Q: What does transition-state theory on optB88-vdW//r²SCAN+rVV10 (no better than guessing on published processes) give for the initial uptake of MoO2Cl2 after the inhibitor 3-hexyne (100 Pa; a layer with a one-molecule gap in each cell wherever it stays) on clean Pt(111) surface versus an a-HfO<sub>2</sub> surface with 6.7 OH groups per nm² (precursor partial pressure 10 Pa) (remark: r2SCAN+rVV10 missed its lab check on sticking probabilities; first steps on ideal surfaces, not a film's selectivity; one patch of a glass that a learned potential made; the limits are for a further step that takes 1 s or no time; this approach missed its lab check on selectivity; uptake on Pt(111) is rough)?
A: The lower limit of log10 of the uptake rate on Pt(111) over that on HfO2 (250 °C) is -6.4, the lower limit of log10 of the uptake rate on Pt(111) over that on HfO2 (400 °C) is -8.8, the lower limit of log10 of the uptake rate on Pt(111) over that on HfO2 (550 °C) is -10.2, the upper limit of log10 of the uptake rate on Pt(111) over that on HfO2 (250 °C) is 0.0, the upper limit of log10 of the uptake rate on Pt(111) over that on HfO2 (400 °C) is 0.0 and the upper limit of log10 of the uptake rate on Pt(111) over that on HfO2 (550 °C) is 0.0.